DFT results

θ-TaN in P-6m2 by r2SCAN → E_form -1.33 eV/atom; vs experiment: TaN (hexagonal): formation enthalpy = -252.5 kJ/mol
zinc-blende GaN in F-43m, Sn substituting for Ga, 1 in 16 by PBEsol → ΔE_sub 2.84 eV
monoclinic Zn₅S₃Te₂(100) in C2, No. 5, thickness t = 8.9 Å by SevenNet-0 (machine-learned potential) → surface energy σ 0.51 J/m^2
hexagonal SiGeO₄ in P6₃mc, No. 186 by MACE-MPA-0+D3(BJ) (machine-learned potential) → E_form -2.31 eV/atom
trigonal BaCdSnH₂ in P3m1, No. 156 by r2SCAN → electronic DOS in a window of about ±0.4 eV centered on the Fermi energy 0.039 states/eV per atom
FeB-type TiSi(010), thickness t = 9.1 Å by r2SCAN → vacuum work function 3.94 eV
antiferrodistortive SrTiO₃ by r2SCAN → mean high-frequency relative permittivity 5.648, direction-averaged n(0) 2.377, double refraction (ne − no) 0.003; vs experiment: SrTiO3 (Pm-3m): electronic permittivity = 6.1 (from refractive index squared); SrTiO3 (cubic, Pm-3m): refractive index = 2.41 (298 K); SrTiO3 (phase not stated): size of the birefringence = 0.0024 (single crystal, fully 18O-substituted, approximate low-temperature maximum, under 1.40 kV/cm along [110], rotating analyzer)
rhombohedral Sc₂O₃(0001) in R3̄c, No. 167, thickness t = 7.1 Å by PBEsol → ionization energy 8.38 eV
monoclinic HfTiS₄ in P2/m, No. 10 by WC (remark: doubtful: it includes the strain energy of another functional's geometry) → mixing energy relative to HfS₂ and TiS₂ in the P3̄m1 structure 19.91 meV atom⁻¹
monoclinic BaSnS₂(010) in P2₁/c, No. 14, thickness t = 18.1 Å by r2SCAN → computed Eg 2.19 eV; vs experiment: bulk BaSnS2 (monoclinic, P21/c): band gap = 2.4 eV
NiBr2 in R-3m, sheet, 2 layers by LDA (VWN) → largest atomic spin magnetic moment 1.341 Bohr magnetons
rock-salt TiN in Fm3̄m, No. 225 by SevenNet-l3i5 (machine-learned potential) → aggregate compressional wave velocity VP 9.444 km/s, transverse acoustic velocity vT in polycrystalline form 5.119 km/s, θD from elastic constants 800.1 K; vs experiment: longitudinal speed of sound = 9.4 km/s (Brillouin scattering), transverse speed of sound = 5.72 km/s (Brillouin scattering), Debye temperature = 636 K (B1, calorimetric, computed per mole of metal atoms only, low-temperature specific heat)
cubic LiCdPtSn in F4̄3m, No. 216, Sn_Pt⁰, 32-atom cell, chemical potentials of the pure elements by rSCAN (remark: doubtful: it includes the strain energy of another functional's geometry) → formation energy E_f 2.75 eV
cubic V₄GaS₈(001), thickness t = 4.9 Å by r2SCAN (remark: doubtful) → ionization energy 5.46 eV
cubic CaB₆(110) in Pm3̄m, No. 221, thickness t = 11.7 Å by PET-OMat-S (machine-learned potential) → surface energy σ 2.79 J/m^2
monoclinic InAl₃AsBi₃(010) in Cm, No. 8, thickness t = 11.1 Å by LDA (remark: doubtful: it includes the strain energy of another functional's geometry) → surface energy σ 0.50 J/m^2